Simulation summary

adsorbed SiH3CH3 on the silicon-terminated (111) surface of C54-phase TiSi2 already bearing 10.3 chlorine adatoms per square nanometer, A = 1.36 nm² by r2SCAN+rVV10//rev-vdW-DF2 (remark: the same calculation in rev-vdW-DF2 missed its lab check on clean surfaces; the surface itself rearranges; the layer rearranges into a lower form than its reference; may include a further rebuilding of the surface) -> adsorption energy E_ads (negative = bound) -0.25 eV
CH3C(CH2)CH2(ads) → CH3C(CH)CH2(ads) + H(ads) on Al/Cu-terminated η2-CuAl(001) in the b < c < a axis setting by optB88-vdW//rev-vdW-DF2 (remark: not checked against measurements) -> energy of reaction with all species adsorbed separately 0.32 eV
2H-MoS2 (No. 194), W incorporated on the Mo sublattice adjacent to N incorporated on the S sublattice, 2H polytype, at the measured lattice, charge 0, Cs symmetry, local vibrational mode: the highest of 3 by RPBE -> wave number within the harmonic approximation 591 1/cm
In_P near the pseudomorphic In0.5Ga0.5As/InP(001) heterointerface, 2.1 Å deep in InP, measured from interface 1, 4-fold coordinated by In by HSE06 hybrid DFT (remark: one site in one model; one charge is only metastable; this method missed its lab check) -> defect level above the In0.5Ga0.5As VBM for a change of charge from +2 to +1 with atoms frozen in the initial-state geometry 0.09 eV, Franck-Condon relaxation energy in charge state +1 after the vertical transition from +2 0.24 eV, defect level above the In0.5Ga0.5As VBM for a change of charge from +1 to +2 with atoms frozen in the initial-state geometry -0.24 eV, Franck-Condon relaxation energy in charge state +2 after the vertical transition from +1 0.09 eV, 1D configuration coordinate offset ΔQ, charge states +2/+1 3.8 amu^½ Å
TaC (No. 225), one P atom captured by the C monovacancy, nearest neighbors of P: 6 Ta by r2SCAN meta-GGA -> P vibrational energy ħω (lowest of three modes, frozen host lattice) 55 meV, second-lowest of the three local vibrational mode energies of P (host atoms fixed) 55 meV, ħω_max of the three P modes (fixed host) 55 meV
amorphous InGaZnO4 (cooled at 3 K/ps), O atom (bonded to 3 In and 1 Zn; 3.27 Å from the defect) at an O vacancy holding one H (charge -1; as H on metal; the missing O was bonded to 1 In, 1 Ga and 1 Zn; nearest metals Zn at 1.7 Å, In at 2.0 Å, Ga at 2.6 Å, Ga at 3.4 Å and Ga at 3.6 Å) by HSE06 on r2SCAN geometries (remark: such values missed their lab check; a learned potential made the glass; metals trap two of the electrons, and in HSE06 such forms are almost never as stable as charge +1) -> electric quadrupole coupling constant C_Q of the O-17 nucleus 2.44 MHz
Si vacancy near the interface of nitrided SiO2 on the polar faces of 4H-SiC, 0.6 Å into the 4H-SiC from interface 1, the Si face, (0001), of 4H-SiC against nitrided SiO2, at a site bonded to 3 C + 1 N by HSE06 hybrid DFT (remark: one site in one model; the defect moves or rebonds away from this site) -> total spin magnetization in charge state +1 1 μ_B, shortest N-C distance across the vacancy in charge state +1 1.48 angstrom, max. Hirshfeld spin per atom (C, q = +1) 0.51 μ_B
decomposition of WBr5* to WBr4* + Br* over silicon-terminated tetragonal WSi2(112) with preadsorbed chlorine (6.4 atoms/nm²), A = 1.24 nm² by harmonic transition-state theory on rev-vdW-DF2 (remark: this method missed its lab check on clean surfaces' barriers; the layer has a lower arrangement that the search missed; the surface itself rearranges; the layer rearranges into a higher form than its reference, and a lower one may exist; may include a further rebuilding of the surface; any barrier to entering the layer is left out; may be too fast, as any rise to the separated fragments isn't counted) -> base-10 logarithm of the reaction probability per incident gas molecule at 300 °C, if not blocked by the layer -1.6
amorphous InZnO_x (In/Zn = 1/5), Zn atom (with a share of the trapped electrons; neighbours O at 1.95, 1.96 and 2.01 Å; nearest metal In at 2.77 Å; 2.07 Å from the defect) at an O vacancy (charge 0; the missing O was bonded to 2 In and 2 Zn; nearest metals In at 1.7 Å, Zn at 1.9 Å, Zn at 2.1 Å, In at 2.9 Å and Zn at 3.2 Å) by r2SCAN meta-GGA (remark: not checked against measurements; a learned potential made the glass; it may ionize in a larger cell; with the core hole its sign may differ) -> initial-state zinc 1s core-electron binding energy minus its mean value in the film without defects 0.62 eV, Zn 1s binding energy shift without final-state effects, relative to the same atom in the absence of the defect 0.79 eV
β-Ga2O3 (C2/m), S on O's site, charge +3, spin 1/2, on the O site with 3 Ga at a mean 1.91 Å, about C1 symmetry, nucleus: Ga with 5 O at 1.88 to 2.03 Å, 2.92 Å from the atom with the most spin by DD-PBE0 on HSE06 geometries (remark: this charge is never the stable one) -> ⁶⁹Ga quadrupolar coupling constant C_Q 21.9 MHz, Voronoi atomic spin population ρ 0.004 electrons
α-AlF3(01-12), five-coordinated site, reaction Al* + 3 F* + 2 PEt3(g) → Al vacancy + AlF3(PEt3)2(g) at a top Al atom (originally bonded to 5 F), cell area 1.92 nm² by rev-vdW-DF2//r2SCAN+rVV10 (remark: not checked against measurements) -> overall reaction energy per atom removed 2.58 eV
Hf on Si's site near the interface of monoclinic HfO2(001) on amorphous SiO2, 1.6 Å into the amorphous SiO2 from interface 2, at a site bonded to 4 O, Fermi level at the VBM of monoclinic HfO2, against hcp Hf and Si by HSE06 hybrid DFT (remark: one site in one model; a hybrid's energy for a metal is a doubtful reference; not checked against measurements) -> E^f (q = 0) 0.00 eV